When a Zn atom occupying a Li lattice site in ordered K2.5Li0.5Sb (R-3m) (1 of 4 replaced) is calculated with r²SCAN (remark: doubtful), the substitution energy is 1.10 eV. We ran GGA-PBEsol on a Mn atom occupying a Sc lattice site in Sc6MoO12 (R-3) (1 of 18 replaced) and found that its net spin magnetisation per cell is 4 Bohr magnetons and its largest atomic spin magnetic moment is 3.217 Bohr magnetons. When In substituting for Sc in Sc2ZrN2 (R-3m) (1 in 14) is calculated with r²SCAN, the lattice parameter a is 3.233 Å, the lattice constant c is 24.06 Å, the mean dopant–neighbour distance over the 3 closest atoms is 2.716 Å and the ΔV_atom/V_atom is 0.381 %. When an In atom occupying a vanadium lattice site in Hf2VTe6 (P-1) (1 of 4 replaced) is calculated with r2SCAN+rVV10 (remark: doubtful: it includes the strain energy of another functional's geometry), the substitution energy is -1.49 eV. When a F atom occupying an O lattice site (site 3 of 3) in Gd2Ge2O7 (C2/m) (1 of 21 replaced) is calculated with GGA-PBEsol, the lattice parameter a is 7.129 Å, the unit cell dimension b is 9.218 Å, the lattice constant c is 4.986 Å, the average distance from the impurity site to its closest neighbour is 1.955 Å and the ΔV_atom/V_atom is 1.117 %. We ran r²SCAN on a Pt atom occupying an Ir lattice site in Mg6IrZn (I4/mmm) (Pt doping level: 11.1%) and found that its mean density of states in a window of roughly ±0.4 eV centred on EF is 0.292 states/eV per atom. When a Ni atom occupying a Cu lattice site in chalcopyrite CuAlSe2 (Ni doping level: 25%) is calculated with MN12-SX, the calculated largest energy gap near the Fermi level is 1.682 eV, the calculated energy separation between the highest filled and lowest empty states is 1.682 eV, the net spin magnetisation per cell is 1 Bohr magnetons and the largest atomic spin magnetic moment is 1.009 Bohr magnetons. Measurements on undoped CuAlSe2 (chalcopyrite, I-42d) find a band gap of 2.65 eV (110 K). We ran TM on LaScCu4 (P6/mmm) and found that its mean density of states in a window of roughly ±0.2 eV centred on EF is 0.719 states/eV per atom. We ran PET-MAD-S 1.6 (machine-learned potential) on Ba4Na4Se3SF4 (I4mm) and found that its B0 is 39 GPa. When Sc8AlIn3Se4 (R-3m) is calculated with r²SCAN, the enthalpy of formation is -1.11 eV per atom. When the (001) surface of KInGe2O6 (C2/c) (5.4 Å film) is calculated with r²SCAN, the average nearest-neighbour interatomic distance is 1.858 Å, the slab thickness between the outermost nuclei is 5.424 Å and the shortest interatomic distance is 1.671 Å. We ran GGA-PBEsol on the (010) surface of Ti2HfMoC4 (C2/m) (film thickness 7.7 Å) and found that its mean density of states in a window of roughly ±0.2 eV centred on EF is 0.380 states/eV per atom.